Simulation summary

formula	symmetry	system	method	calculated band gap [eV]
ordered Hf0.5Zr0.5Si (010) surface	P21/m, no. 11	3.8 Å film	PBE	0.00
ordered Mg0.5Zn0.5SiP2	P21, no. 4	-	HSE06	2.25